DFT results

* Ge(SiH₃)₂(OH)-GeH₃/OH⁻ etch reaction (SiGe cluster model, Ge-Ge bond breaking, aqueous), associative pathway, 3 additional explicit waters, etchant concentration 1 mol/L: ωB97M-V/C-PCM//B3LYP-D4 (remark: this method missed its lab check; the change with temperature is unreliable; ωB97M-V's barriers for Ge and SiGe are far above those from measured etch rates) per-bond log10 TST rate (rate in s⁻¹) for 1 M etchant at T = 80 °C -0.8
* rupture of the Si–N linkage upon OH⁻ attack on Si(OH)₃–NHSiF₃ (a molecular model of silicon nitride) in aqueous media, associative pathway, 3 additional explicit waters, etchant concentration 1 mol/L: r²SCAN-D4/SMD//B3LYP-D4 (remark: this method missed its lab check; the change with temperature is unreliable; a lower path may exist; ωB97M-V's Si-N barriers are far below those from measured etch rates) per-bond log10 TST rate (rate in s⁻¹) for 1 M etchant at T = 80 °C 0.6
* wet-etch step in which aqueous F⁻ together with NH₄⁺ breaks the Si-O bond of SiF₃-OSiH₃ (cluster model for SiO₂), with 3 extra water molecules treated explicitly, 1 mol L⁻¹ preassembled etchant, via an associative pathway: DLPNO-CCSD(T)/CBS//B3LYP-D4 plus ωB97M-V/SMD solvation (remark: this method missed its lab check; the change with temperature is unreliable) log₁₀(k_TST/s⁻¹) per bond (80 °C, [preassociated etchant] = 1 M) 5.1
* aqueous cleavage of the Si-N bond of Si(OH)-NH at a corner of the cage Si4(NH)6, whose other corners bear H (a cluster model of silicon nitride) by water, direct pathway with no adduct intermediate, in pure water, 3 extra water molecules treated explicitly: r²SCAN-D4/SMD//B3LYP-D4 (remark: this method missed its lab check; the change with temperature is unreliable; ωB97M-V's Si-N barriers are far below those from measured etch rates) log10 of the Eyring rate constant per bond (s⁻¹) in pure water at 80 °C 4.6, log10 of the Eyring rate constant per bond (s⁻¹) in pure water at 160 °C 4.5
* Si–Ge bond-breaking reaction of water with Si(GeH₃)(OH)₂-GeH₃ (a cluster mimicking SiGe) promoted by aqueous ethane-1,2-diamine, associative pathway, 3 additional explicit waters, etchant concentration 1 mol/L: PBE0-D3(BJ)/SMD//B3LYP-D4 (remark: this method missed its lab check; the change with temperature is unreliable; ωB97M-V's barriers for Ge and SiGe are far above those from measured etch rates) per-bond log10 TST rate (rate in s⁻¹) for 1 M etchant at T = 80 °C 5.9
* Si–Ge bond oxidation in Si(GeH₃)(OH)₂-GeH₃ (SiGe cluster model) by aqueous HOCl, with 3 extra water molecules treated explicitly, 1 mol L⁻¹ etchant, oxidation via a multistep mechanism: PBE0-D3(BJ)/SMD//B3LYP-D4 (remark: this method missed its lab check; the change with temperature is unreliable; ωB97M-V's barriers for Ge and SiGe are far above those from measured etch rates) per-bond log10 TST rate (rate in s⁻¹) for 1 M etchant at T = 80 °C 0.4
* the aqueous cleavage of the Sn-O bond of Sn(OH)3-OSn(OH)3 (a cluster model of SnO2) by acid hydrolysis with H3O⁺, no further explicit waters, etchant at 1 mol/L, hydrolysis: PBE0-D3(BJ)/SMD//B3LYP-D4 (remark: this method missed its lab check; the change with temperature is unreliable; the metal has fewer neighbors than in many solids, so may react far more easily than its film; the metal may hold too few waters; with so few waters the separated reactants lie too high, so the etchant seems too reactive; ωB97M-V's barriers on metals are below measured ones; forms with a further bridge, which can be much lower, were left out) per-bond log10 TST rate (rate in s⁻¹) for 1 M etchant at T = 80 °C 6.2, per-bond log10 TST rate (rate in s⁻¹) for 1 M etchant at T = 160 °C 7.3
* Ge-H cleavage reaction between the HF₂⁻ anion and SiGe in aqueous media (cluster model: GeH(SiH₃)F-H), associative pathway, 3 additional explicit waters, etchant concentration 1 mol/L: DLPNO-CCSD(T)/CBS//B3LYP-D4 plus ωB97M-V/SMD solvation (remark: this method missed its lab check; the change with temperature is unreliable; ωB97M-V's barriers for Ge and SiGe are far above those from measured etch rates) per-bond log10 TST rate (rate in s⁻¹) for 1 M etchant at T = 80 °C -8.4
* aqueous cleavage of the Si-C bond of Si(OH)3-CH2NH2 (a cluster model of a low-k film, as made or after a plasma) by water, associative pathway in pure water, 3 extra explicit H2O: ωB97M-V/C-PCM//B3LYP-D4 (remark: this method missed its lab check; the change with temperature is unreliable) log10 of the Eyring rate constant per bond (s⁻¹) in pure water at 80 °C -3.0, log10 of the Eyring rate constant per bond (s⁻¹) in pure water at 160 °C -1.7
* Si nitride Si-N scission by H₃PO₄ (Si(NHSiH₃)₂(OH)-NHSiH₃ cluster, aqueous phase), associative pathway, 3 additional explicit waters, etchant concentration 1 mol/L: r²SCAN-D4/SMD//B3LYP-D4 (remark: this method missed its lab check; the change with temperature is unreliable; the vibrations don't confirm a saddle; ωB97M-V's Si-N barriers are far below those from measured etch rates) per-bond log10 TST rate (rate in s⁻¹) for 1 M etchant at T = 80 °C 4.9, per-bond log10 TST rate (rate in s⁻¹) for 1 M etchant at T = 160 °C 4.3
* Ge–Si bond cleavage in Ge(SiH₃)(OH)₂-SiH₃ (a cluster model of SiGe) by NH₂O⁻ in aqueous solution, associative pathway, 3 additional explicit waters, etchant concentration 1 mol/L: LC-ωPBE-D3(BJ)/SMD//B3LYP-D4 (remark: this method missed its lab check; the change with temperature is unreliable; ωB97M-V's barriers for Ge and SiGe are far above those from measured etch rates) per-bond log10 TST rate (rate in s⁻¹) for 1 M etchant at T = 80 °C -1.9
* aqueous cleavage of the Si-H bond of Si(SiH3)3-H (a cluster model of silicon) by two HF, direct reaction with 1 M pre-associated etchant without forming an adduct, 3 extra explicit solvent waters: PBE0-D3(BJ)/SMD//B3LYP-D4 (remark: this method missed its lab check; the change with temperature is unreliable) log₁₀(k_TST/s⁻¹) per bond (80 °C, [preassociated etchant] = 1 M) -3.6
* aqueous cleavage of the Si-O bond of Si(OH)2-O in the ring Si(OH)2O(Si(OH)2O)2 (a cluster model of strained SiO2) by water, associative pathway in pure water, 3 extra explicit H2O: ωB97M-V/C-PCM//B3LYP-D4 (remark: this method missed its lab check; the change with temperature is unreliable) log10 of the Eyring rate constant per bond (s⁻¹) in pure water at 80 °C -1.9, log10 of the Eyring rate constant per bond (s⁻¹) in pure water at 160 °C -1.1
* acid attack by aqueous H₃O⁺ on the silicon nitride model cluster Si(NHSiH₃)₂(NH₂)-NHSiH₃ with hydrolysis of its Si–N bond, associative pathway, 3 additional explicit waters, etchant concentration 1 mol/L: PBE0-D3(BJ)/SMD//B3LYP-D4 (remark: this method missed its lab check; the change with temperature is unreliable; ωB97M-V's Si-N barriers are far below those from measured etch rates) per-bond log10 TST rate (rate in s⁻¹) for 1 M etchant at T = 80 °C 7.3, per-bond log10 TST rate (rate in s⁻¹) for 1 M etchant at T = 160 °C 7.7
* Ga–P bond cleavage in Ga(OH)₂(H₂O)-PH₂ (a cluster model of GaP) by HCl in aqueous solution, pathway with the new ligand coordinating to the metal first, 3 additional explicit waters, preformed etchant complex at 1 mol/L: r²SCAN-D4/SMD//B3LYP-D4 (remark: this method missed its lab check; the change with temperature is unreliable; the metal has fewer neighbors than in many solids, so may react far more easily than its film; the metal may hold too few waters; ωB97M-V's barriers on metals are below measured ones) log₁₀(k_TST/s⁻¹) per bond (80 °C, [preassociated etchant] = 1 M) 4.4
* the aqueous cleavage of the Si-N bond of Si(OH)3-NHBH2 (a cluster model of SiBN) by OH⁻, 3 further explicit waters, etchant at 1 mol/L, associative path: LC-ωPBE-D3(BJ)/SMD//B3LYP-D4 (remark: this method missed its lab check; the change with temperature is unreliable; ωB97M-V's Si-N barriers are far below those from measured etch rates) per-bond log10 TST rate (rate in s⁻¹) for 1 M etchant at T = 80 °C 0.6
* Si–Cl cleavage through HF-assisted water attack on SiH₃-Cl in aqueous solution, associative pathway, 3 additional explicit waters, etchant concentration 1 mol/L: PBE0-D3(BJ)/SMD//B3LYP-D4 (remark: this method missed its lab check; the change with temperature is unreliable) per-bond log10 TST rate (rate in s⁻¹) for 1 M etchant at T = 80 °C 7.4
* Si–Ge bond cleavage in SiH(GeH₃)F-GeH₃ (a cluster model of SiGe) by HF₂⁻ in aqueous solution, associative pathway, 3 additional explicit waters, etchant concentration 1 mol/L: PBE0-D3(BJ)/SMD//B3LYP-D4 (remark: this method missed its lab check; the change with temperature is unreliable; rough, as its top isn't a saddle; B3LYP-D4 and ωB97M-V disagree, so the saddle may be misplaced; ωB97M-V's barriers for Ge and SiGe are far above those from measured etch rates) per-bond log10 TST rate (rate in s⁻¹) for 1 M etchant at T = 80 °C 2.1
* Si nitride Si-N bond cleavage by F⁻ (SiH(OH)₂-NHSiH₃ cluster, water as solvent), associative pathway, 3 additional explicit waters, etchant concentration 1 mol/L: r²SCAN-D4/SMD//B3LYP-D4 (remark: this method missed its lab check; the change with temperature is unreliable; ωB97M-V's Si-N barriers are far below those from measured etch rates) per-bond log10 TST rate (rate in s⁻¹) for 1 M etchant at T = 80 °C 4.1
* aqueous cleavage of the Si-O bond of Si(OSi(OH)3)2(OH)-OSi(OH)3 (a cluster model of SiO2) by OH⁻, associative pathway, 3 additional explicit waters, etchant concentration 1 mol/L: LC-ωPBE-D3(BJ)/SMD//B3LYP-D4 (remark: this method missed its lab check; the change with temperature is unreliable) per-bond log10 TST rate (rate in s⁻¹) for 1 M etchant at T = 80 °C 2.5
* aqueous cleavage of the Hf-N bond of Hf(NH2)3-NHHf(NH2)3 (a cluster model of a nitrogen-rich nitride of Hf) by acid hydrolysis with H3O⁺, 3 additional explicit water molecules, 1 M etchant, hydrolysis: r²SCAN-D4/SMD//B3LYP-D4 (remark: this method missed its lab check; the change with temperature is unreliable; the metal has fewer neighbors than in many solids, so may react far more easily than its film; the metal may hold too few waters; ωB97M-V's barriers on metals are below measured ones; forms with a further bridge, which can be much lower, were left out) per-bond log10 TST rate (rate in s⁻¹) for 1 M etchant at T = 80 °C 8.5, per-bond log10 TST rate (rate in s⁻¹) for 1 M etchant at T = 160 °C 9.6
* aqueous cleavage of the Sb-O bond of Sb(OH)2-OSb(OH)2 (a cluster model of the native oxide of a III-V compound of Sb) by HCl, with 3 extra water molecules treated explicitly, 1 mol L⁻¹ preassembled etchant, via an associative pathway: LC-ωPBE-D3(BJ)/SMD//B3LYP-D4 (remark: this method missed its lab check; the change with temperature is unreliable) log₁₀(k_TST/s⁻¹) per bond (80 °C, [preassociated etchant] = 1 M) 8.9
* the aqueous cleavage of the Ga-O bond of Ga(OH)2(H2O)-OGa(OH)2(H2O) (a cluster model of Ga2O3) by H3PO4, 3 further explicit waters, etchant at 1 mol/L, a path on which the metal first binds the new group: r²SCAN-D4/SMD//B3LYP-D4 (remark: this method missed its lab check; the change with temperature is unreliable; the metal has fewer neighbors than in many solids, so may react far more easily than its film; the metal may hold too few waters; ωB97M-V's barriers on metals are below measured ones; forms with a further bridge, which can be much lower, were left out) per-bond log10 TST rate (rate in s⁻¹) for 1 M etchant at T = 80 °C 8.3, per-bond log10 TST rate (rate in s⁻¹) for 1 M etchant at T = 160 °C 9.2
* the aqueous cleavage of the In-O bond of In(OH)2(H2O)-OIn(OH)2(H2O) (a cluster model of In2O3) by H2PO4⁻, 3 further explicit waters, etchant at 1 mol/L, a path on which the metal first binds the new group: ωB97M-V/C-PCM//B3LYP-D4 (remark: this method missed its lab check; the change with temperature is unreliable; the metal has fewer neighbors than in many solids, so may react far more easily than its film; the metal may hold too few waters; ωB97M-V's barriers on metals are below measured ones; forms with a further bridge, which can be much lower, were left out) per-bond log10 TST rate (rate in s⁻¹) for 1 M etchant at T = 80 °C 3.6, per-bond log10 TST rate (rate in s⁻¹) for 1 M etchant at T = 160 °C 5.2
* aqueous etch step in which OH⁻ breaks the Si-O bond of the Ga-silicate cluster Si(OH)₃-OGa(OH)₂(H₂O), associative pathway, 3 additional explicit waters, etchant concentration 1 mol/L: ωB97M-V/C-PCM//B3LYP-D4 (remark: this method missed its lab check; the change with temperature is unreliable; the metal has fewer neighbors than in many solids, so may react far more easily than its film; the metal may hold too few waters; forms with a further bridge, which can be much lower, were left out) per-bond log10 TST rate (rate in s⁻¹) for 1 M etchant at T = 80 °C -3.3
* Ge–Si bond cleavage in GeHF₂-SiH₃ (a cluster model of SiGe) by HF₂⁻ in aqueous solution, associative pathway, 3 additional explicit waters, etchant concentration 1 mol/L: ωB97M-V/C-PCM//B3LYP-D4 (remark: this method missed its lab check; the change with temperature is unreliable; B3LYP-D4 and ωB97M-V disagree, so the saddle may be misplaced; ωB97M-V's barriers for Ge and SiGe are far above those from measured etch rates) per-bond log10 TST rate (rate in s⁻¹) for 1 M etchant at T = 80 °C -10.8
* aqueous cleavage of the Si-H bond of Si(NH2)3-H (a cluster model of hydrogen-rich nitride or polysilazane) by water, associative pathway in pure water, 3 extra explicit H2O: r²SCAN-D4/SMD//B3LYP-D4 (remark: this method missed its lab check; the change with temperature is unreliable; probably overstates the barrier, as another protonated group would leave first) log10 of the Eyring rate constant per bond (s⁻¹) in pure water at 80 °C -0.8, log10 of the Eyring rate constant per bond (s⁻¹) in pure water at 160 °C 1.4
* aqueous cleavage of the Hf-O bond of Hf(OH)3-OAl(OH)2(H2O) (a cluster model of doped or mixed HfO2) by OH⁻, 3 additional explicit water molecules, 1 M etchant, hydrolysis: ωB97M-V/C-PCM//B3LYP-D4 (remark: this method missed its lab check; the change with temperature is unreliable; the metal has fewer neighbors than in many solids, so may react far more easily than its film; the metal may hold too few waters; ωB97M-V's barriers on metals are below measured ones; forms with a further bridge, which can be much lower, were left out) per-bond log10 TST rate (rate in s⁻¹) for 1 M etchant at T = 80 °C 5.1
* Si–Si bond cleavage in the silicon cluster model SiH(SiH₃)₂-SiH₃ by two HF molecules in aqueous solution, with 3 extra water molecules treated explicitly, 1 mol L⁻¹ preassembled etchant, via an associative pathway: LC-ωPBE-D3(BJ)/SMD//B3LYP-D4 (remark: this method missed its lab check; the change with temperature is unreliable) log₁₀(k_TST/s⁻¹) per bond (80 °C, [preassociated etchant] = 1 M) -10.5
* aqueous cleavage of the B-O bond of B(OH)2-OPO(OH)2 (a cluster model of borophosphosilicate glass) by F⁻, associative pathway, 3 additional explicit waters, etchant concentration 1 mol/L: DLPNO-CCSD(T)/CBS//B3LYP-D4 plus ωB97M-V/SMD solvation (remark: this method missed its lab check; the change with temperature is unreliable) per-bond log10 TST rate (rate in s⁻¹) for 1 M etchant at T = 80 °C 8.1
* H₃PO₄-assisted hydrolysis of the Si–N bond in the silicon nitride cluster model Si(OH)₃-NH₂ in aqueous solution, associative pathway, 3 additional explicit waters, etchant concentration 1 mol/L: PBE0-D3(BJ)/SMD//B3LYP-D4 (remark: this method missed its lab check; the change with temperature is unreliable; ωB97M-V's Si-N barriers are far below those from measured etch rates) per-bond log10 TST rate (rate in s⁻¹) for 1 M etchant at T = 80 °C 5.9, per-bond log10 TST rate (rate in s⁻¹) for 1 M etchant at T = 160 °C 7.2
* Si-Si scission by H2O(l) (Si model cluster: Si(SiH₃)₂(OH)-SiH₃), associative pathway in pure water, 4 extra explicit H2O: LC-ωPBE-D3(BJ)/SMD//B3LYP-D4 (remark: this method missed its lab check; the change with temperature is unreliable) log10 of the Eyring rate constant per bond (s⁻¹) in pure water at 80 °C -5.5, log10 of the Eyring rate constant per bond (s⁻¹) in pure water at 160 °C -3.8